DFT results

Compound, Space group, Case, Method, Remark, Result
amorphous phase of In-Ga-Zn-O with 2:1:2 cation stoichiometry, -, "O atom (bonded to 1 In and 3 Zn; 3.93 Å from the defect) at interstitial H (charge +1; as a hydroxyl; nearest metals Zn at 2.5 Å, Zn at 2.5 Å, Zn at 2.5 Å, In at 2.6 Å and In at 2.7 Å)", HSE06 on r²SCAN geometries, such values missed their lab check; a learned potential made the glass; the structure isn't a minimum in HSE06, ¹⁷O QCC (C_Q) -2.90 MHz
bilayer of α-In2Se3-type Ga2Se3 (fourfold side down) in AbBcA CbBaC stacking, -, "site order: bottom to top, uppercase = anion", LDA, "not checked against measurements; rough, as the gap is nearly or fully closed", energy relative to AbBcA BaAcB stacking 1.33 meV per unit cell; interlayer spacing d (between the facing atomic planes) 3.045 Å; potential step (top vacuum minus bottom vacuum) -2156.8 mV; rigid-layer shear mode frequency 13.2 1/cm; wavenumber of the rigid-layer breathing mode 22.7 1/cm
adsorbate-free α-Al2O3(0001), -, "ordered monolayer of the carboxylic acid C5H10O2 (R-COOH → RCOO* + H*, R = butyl, H* on a surface anion), surface density 5.11 molecules per nm², 1 in each cell", BEEF-vdW on rev-vdW-DF2 geometries, not checked against measurements, "per-molecule reaction energy ΔE_r (from the uncoated surface and gaseous reactant, ΔE_r < 0 favorable) -2.17 eV"
gas-phase dissociative electron attachment e⁻ + MeCpH → C6H7⁻ (SMILES [CH2]C1=CC=CC1) + H, -, parent molecule: 1-methylcyclopentadiene, CCSD(T)//ωB97X-D3(BJ), not checked against measurements, 0 K thermochemical threshold energy 2.96 eV
the reaction SiBr2I* → SiBr2* + I* on Si-terminated C49-TiSi2(021) (axes a < c < b), -, -, rev-vdW-DF2, "this method missed its lab check; the surface itself rearranges; a bond is so stretched that an adsorbate may be little more than its pieces; a lower path, on which other bonds change too, may exist; the barrier may be far too high, as the path may not begin at the reactant's lowest pose", activation barrier relative to the adsorbed reactant 0.50 eV
amorphous In-Ga-Zn oxide (In:Ga:Zn = 1:1:2), -, "O atom (bonded to 2 In and 3 Zn; to 2 In and 2 Zn without the defect; 3.08 Å from the defect) at an O vacancy holding one H (charge +1; as H on metal; the missing O was bonded to 1 In and 2 Zn; nearest metals Zn at 1.8 Å, In at 2.0 Å, Zn at 2.8 Å, Zn at 2.9 Å and Zn at 3.0 Å)", r2SCAN, such values missed their lab check; a learned potential made the glass, ¹⁷O QCC (C_Q) 2.20 MHz; EFG tensor asymmetry 0.56
Si, Fd-3m, "interstitial Co at the coherent twin boundary on (111), charge +1", r2SCAN, -, "Q_Bader(Co), lowest-energy fault site 0.26 e; d_min(Co–X) at the minimum-energy site in the fault, X = any neighbouring atom 2.409 Å; QTAIM charge of Co at a site remote from the fault 0.26 e; nearest-neighbor distance of Co far from the fault 2.414 Å"
amorphous phase of In-Ga-Zn-O with 5:1:3 cation stoichiometry, -, "O atom (neighbours Ga at 1.83 Å (which has 4 O), Zn at 1.96 Å (4 O), Zn at 2.05 Å (4 O), In at 2.48 Å (6 O); 2.5 Å from the defect) at interstitial H (charge -1; as H on metal; nearest metals In at 1.8 Å, Zn at 1.9 Å, In at 2.3 Å, Ga at 2.5 Å and Zn at 3.4 Å)", LAK ΔSCF on r²SCAN geometries, "not checked against measurements; a learned potential made the glass; usually not the lowest form at this charge; without the cell's charged background, about 0.2 eV higher per unit of positive charge", O 1s core-level binding energy shift relative to the O average in the defect-free film -0.14 eV